{"formula": "Al2TaBiO8", "sg": "P2", "xc": "WC", "remark": "doubtful: it includes the strain energy of another functional's geometry", "energy of formation [eV/atom]": -2.35}
{"formula": "HfSiC2", "sg": "P3m1", "xc": "DFT-PBE", "energy of formation [eV/atom]": -0.14}
{"formula": "Ni4TiAl3", "sg": "Im-3m", "xc": "PET-OMat-S (machine-learned potential)", "energy of formation [eV/atom]": -0.57}
{"formula": "NaCl-type AgCl", "case": "starting from the P21/m structure", "xc": "DFT (r2SCAN)", "remark": "doubtful: it includes the strain energy of another functional's geometry", "energy of formation [eV/atom]": -0.62, "measured": "formation enthalpy -0.65849 eV/atom (cerargyrite, 298 K)"}
{"formula": "Sb4SeTe5", "sg": "R-3m", "xc": "optB88-vdW", "energy of formation [eV/atom]": -0.17}
{"formula": "InBN2", "sg": "R3m", "xc": "rev-vdW-DF2", "energy of formation [eV/atom]": 0.05}
{"formula": "Y2Sc2InN5", "sg": "C2/m", "xc": "SCAN", "remark": "doubtful: it includes the strain energy of another functional's geometry", "energy of formation [eV/atom]": -1.64}
{"formula": "SnSi2Ge3", "sg": "C222", "xc": "PET-OMat-S (machine-learned potential)", "energy of formation [eV/atom]": 0.07}
{"formula": "BaSrZr2O6", "sg": "P4/mmm", "xc": "DFT (r2SCAN)", "energy of formation [eV/atom]": -3.62}
{"formula": "Y2MnNiO6", "sg": "P2_1/c", "xc": "PBE+U", "energy of formation [eV/atom]": -2.87}
{"formula": "LaTiBiO6", "sg": "P312", "xc": "DFT-PBE", "energy of formation [eV/atom]": -2.34}
{"formula": "CuCo3PtNi3", "sg": "P-4m2", "xc": "TPSS", "remark": "doubtful: it includes the strain energy of another functional's geometry", "energy of formation [eV/atom]": 0.02}
{"formula": "VSn2S3Se3", "sg": "P3m1", "xc": "DFT-PBEsol", "remark": "doubtful: it includes the strain energy of another functional's geometry", "energy of formation [eV/atom]": -0.46}
{"formula": "MgGeO2", "sg": "P4/nmm", "xc": "vdW-DF-cx", "energy of formation [eV/atom]": -1.73}
{"formula": "Pb2ZrSnO6", "sg": "P4/mmm", "xc": "DFT-PBE", "energy of formation [eV/atom]": -1.79}
{"formula": "NaNdO2", "sg": "I4_1/amd", "xc": "DFT-PBE", "energy of formation [eV/atom]": -2.60}
{"formula": "Mo3Ir", "sg": "Pmm2", "xc": "DFT (r2SCAN)", "remark": "doubtful: it includes the strain energy of another functional's geometry", "energy of formation [eV/atom]": 0.09}
{"formula": "GdYAs2", "sg": "R-3m", "xc": "PET-OMat-S (machine-learned potential)", "energy of formation [eV/atom]": -1.55}
{"formula": "Ca3SrNb2O9", "sg": "P-3m1", "xc": "BLYP", "remark": "doubtful: it includes the strain energy of another functional's geometry", "energy of formation [eV/atom]": -3.03}
{"formula": "Y2Sc3Al2N7", "sg": "Imm2", "xc": "DFT-PBE", "energy of formation [eV/atom]": -1.50}
{"formula": "Cd2AsBr", "sg": "R3m", "xc": "PET-OMat-S (machine-learned potential)", "energy of formation [eV/atom]": -0.39}
{"formula": "NbMoS3", "sg": "P2_1/m", "xc": "vdW-DF-cx", "remark": "doubtful: it includes the strain energy of another functional's geometry", "energy of formation [eV/atom]": -1.09}
{"formula": "Y2Sc3N5", "sg": "R-3m", "xc": "DFT-PBE", "remark": "doubtful: it includes the strain energy of another functional's geometry", "energy of formation [eV/atom]": -2.01}
{"formula": "Sn2SbS2I3", "sg": "Cmc21", "xc": "DFT-PBE", "remark": "doubtful: it includes the strain energy of another functional's geometry", "energy of formation [eV/atom]": -0.44}